Formula & Space group & System & Method & Result \\
\hline
Na$_2$Ni$_5$O$_{10}$ & P-1 & - & r2SCAN+U & mean atoms-in-molecules (AIM) charge on Na 0.90 e; mean atoms-in-molecules (AIM) charge on Ni 1.49 e; mean atoms-in-molecules (AIM) charge on O -0.93 e \\
AgNiCl$_4$ & P2/m & - & DFT-HSE06 & largest sphere-integrated Ni moment magnitude 1.69 Bohr magnetons; largest sphere-integrated Ag moment magnitude 0.42 Bohr magnetons; largest sphere-integrated Cl moment magnitude 0.28 Bohr magnetons \\
K$_2$NaMnBr$_5$ & Cmc2$_1$ & - & r2SCAN+U+rVV10 & magnetization M 0.0 Bohr magnetons per atom \\
ErCu3O2(SeO3)2Cl francisite & - & - & r2SCAN+U & average QTAIM atomic volume of Er 12.7 Å^3; average QTAIM atomic volume of Cu 10.5 Å^3; average QTAIM atomic volume of Se 15.0 Å^3; average QTAIM atomic volume of Cl 29.8 Å^3; average QTAIM atomic volume of O 12.7 Å^3 \\
BaSn(AsO$_4$)$_2$ & P-3 & - & DFT-r2SCAN & Ba-site V$_{zz}$ 7.71 ×10²¹ V/m²; η of the EFG at Ba 0.00; abs(C$_Q$) for Ba 44.0 MHz; highest pure quadrupole resonance frequency of barium 22.0 MHz; Sn-site V$_{zz}$ -3.77 ×10²¹ V/m²; η of the EFG at Sn 0.00 \\
η-carbide Mo$_6$Ni$_6$C & - & - & DFT-r2SCAN & real dielectric function ε$_1$(633 nm) -12; imaginary permittivity ε″ at 633 nm 32 \\
Gd$_2$MoO$_6$ & C2/c & - & r2SCAN shifted to the HSE06 gap & b-axis refractive index at 589 nm 2.17; refractive index at 589 nm for light polarized along c 2.23; refractive index n at 589 nm for polarisation normal to (100) 2.27 \\
Tl$_3$InO$_3$ & P2$_1$/m & - & r2SCAN+rVV10 & C$_{11}$ 36.1 GPa; C$_{12}$ 14.8 GPa; C$_{13}$ 16.1 GPa; C$_{22}$ 110 GPa; C$_{23}$ 16.1 GPa; C$_{33}$ 54.2 GPa \\
NiInGaF$_6$ & P312 & - & r2SCAN+U & conduction-band density-of-states effective mass 4.2 m_e; conduction band effective density of states N$_c$ at 300 K 2.1e+20 per cm³; CB1–CB2 separation within the CBM spin channel 0.09 eV; energy offset to the CBM of the other spin channel 0.37 eV; hole effective mass 1.7 m_e; valence band DOS mass 1.7 m_e \\
YbCdTiSbO$_7$ & Imma & antimony-121 Mössbauer spectra & DFT-r2SCAN & chemical isomer shift of antimony with respect to InSb 8.41 mm/s; antimony nuclear quadrupole coupling e²Qq -3.21 mm/s; Sb-site V$_{zz}$ 7.31 ×10²¹ V/m²; η of the EFG at Sb 0.75 \\
Tl3UNp2Te6 & C2/m & - & r2SCAN+rVV10 & μ$_{0M}$ 0.30 T \\
Cu$_6$CoGeS$_8$ & F-43m & - & DFT-r2SCAN & average volume per atom 18 Å3/atom \\
VPtAl$_2$ & P4/mmm & - & DFT-r2SCAN & average interband ε₂ between 800 and 2500 nm 27 \\
MgMn2FeC & P4/mmm & - & DFT-r2SCAN & mean atoms-in-molecules (AIM) charge on Mg 1.53 e; mean atoms-in-molecules (AIM) charge on Mn 0.17 e; mean atoms-in-molecules (AIM) charge on Fe -0.10 e; mean atoms-in-molecules (AIM) charge on C -1.75 e \\
Mg$_4$NCl$_5$ & C2/m & - & r2SCAN + spin-orbit coupling & magnitude of the valence-band spin splitting 0.00 meV; valence-band spin-splitting coefficient α 0.00 eV Å; conduction band spin-splitting energy 0.00 meV; spin-splitting coefficient α$_{CB}$ 0.00 eV Å \\
Au10Zn2Bi & Fmmm & - & DFT-r2SCAN & ΔE$_f$ 0.0 eV atom⁻¹ \\